{"formula": "otherwise adsorbate-free Si(001)-(2×1)", "case": "reaction Cl* + H* → HCl(g) (recombinative desorption) at neighbouring atoms of two dimers in one row (Si-Cl and Sn-H), cell cross-section 2.36 nm² parallel to the surface", "xc": "HSE06-D3(BJ)//r²SCAN+rVV10", "remark": "not checked against measurements; a state with two lone dangling bonds may have a lower, spin-polarized form", "reaction energy ΔE_r to the isolated products [eV]": 1.83, "reaction energy ΔE before by-product desorption, products adsorbed [eV]": 1.75, "desorption energy of the volatile product [eV]": 0.09}
{"formula": "surface reaction CH3C(O)2CHC(CH3)O_ads → CH3C(CH)O_ads + CH3C(O)O_ads over Rh(111)", "xc": "rev-vdW-DF2", "remark": "not checked against measurements", "ΔE_rxn (species adsorbed separately) [eV]": -1.40}
{"formula": "clean Mo(110) surface", "case": "reaction MoO2Cl2 → MoO2Cl* + Cl* at a full inhibitor layer of acetylacetone (enol) (bound by Hacac → C5H7O2* + ½ H2; 3.3 per nm²), cell footprint 1.54 nm²", "xc": "rev-vdW-DF2//r²SCAN+rVV10", "remark": "not checked against measurements", "final-state energy with products adsorbed, relative to reactants at infinite separation [eV]": 0.59}
{"formula": "CCN* → CN* + C* on Si-terminated tetragonal WSi2(112)", "xc": "r²SCAN+rVV10//rev-vdW-DF2", "remark": "not checked against measurements; the surface itself rearranges", "ΔE_rxn (species adsorbed separately) [eV]": 0.98}